DFT results

trigonal ordered Zr2BiAs0.5P0.5 (space group P-3m1)
functional: DFT (r2SCAN)
g(EF): 0.28 per eV per atom